{"compound": "Bi7As9O24", "space_group": "P1", "method": "r²SCAN", "V/N [Å³ per atom]": 16.1}
{"compound": "BaLaPd2", "space_group": "Pmmn", "method": "r2SCAN+rVV10", "shear modulus of elasticity [GPa]": 14, "Young's modulus E [GPa]": 39}
{"compound": "BiCu2SbS4", "space_group": "Pmn2_1", "system": "scheme: MBD-FI, parts: layers", "method": "HSE06+MBD-FI (on r2SCAN+rVV10's structures)", "E_exf (HSE06+MBD-FI) [meV Å⁻²]": 54.9}
{"compound": "CsZr8Se9", "space_group": "P-6m2", "method": "r²SCAN", "magnetic moment per atom [μB per atom]": 0.00}